GFN1-xTB (tight binding) run on ordered Sn0.25Si0.75 (Fmm2), cell parameters taken from GeSi3 finished: incompressibility = 105 GPa
r2SCAN run on Hf4ZrCN4 (Imm2), (001) in-plane biaxial strain of -1.6% finished: cell parameter a = 3.170 angstrom, unit-cell edge length b = 4.477 angstrom, c-axis length = 16.27 angstrom, density = 12.56 g/cm³, mean nearest-neighbour distance = 2.234 angstrom, shortest C–X distance (X in the first shell) = 2.229 angstrom
EAM (force field) run on FePtNi6 (Cmcm), (010) in-plane biaxial strain of -0.75% finished: cell volume per atom = 11.0 A^3/atom
PBE run on GaAlBAs3 (P3m1) finished: formation energy from the elements = -0.08 eV/atom